Simulation summary

Within r2SCAN with the coupling to phonons, PtZnGe in P4$_{2}$/mmc is found to have a γ (r2SCAN) of 4.85 mJ/(mol K²).

Within r²SCAN, lithium tetrafluoroborate in P3$_{1}$21 is found to have a ΔH$_{f}$ of -3.2 eV atom⁻¹. Experiment gives it a formation enthalpy of -1838.4 kJ/mol (298 K).

LiIrSn in Cmcm was studied in r²SCAN, where its mean atomic volume equals 18 A^3/atom.

K$_{3}$PdC$_{2}$ in Pmmm was studied in GGA-PBEsol, where its magnetic moment equals 0.0 μB/atom.

Within phonons alone in r2SCAN, at 300 K, β1-trinickel silicide is found to have a r2SCAN electron mean free path at room temperature of 9.5 nm.

HfSb in P2$_{1}$3 was studied in r²SCAN, where its magnetic moment equals 0.0 μB/atom.

Within r2SCAN, averaged at 300 K, cesium tin iodide in Pmmm is found to have a direction-averaged hole mass of 0.291 mₑ.

Within strained cells' stresses (r2SCAN), Au$_{3}$TaTe$_{4}$ in P-43m (temperature: 300, bands: hse06, carriers: electrons, doping: 19) is found to have a P-wave modulus M as provided to AMSET of 52 GPa.

Mg$_{3}$TiN$_{3}$F in R3m was studied in r²SCAN, where its calculated density equals 3.81 g/cm³, its energy above the lowest-energy combination of other phases equals 46 meV/atom and its cohesive energy of the solid equals 4.88 eV atom⁻¹.

Within r²SCAN, BaAgSn3 in I4mm is found to have a r2SCAN resistivity of a square wire of width 8 nm at room temperature of 31.4 μΩ·cm.

Within GGA-PBE, Li3CoAl2 in P-3m1 is found to have a mean atomic volume of 14 A^3/atom.

PbMg2SnO6 in R3 was studied in HSE06, where its ΔH$_{f}$ equals -1.8 eV atom⁻¹.